Calculated properties

formula, space group, theory, remark, highest optical phonon frequency at Γ [cm^-1]
SnAuPdSb, P3m1, PET-OMAD-S (machine-learned potential), without LO-TO splitting, 188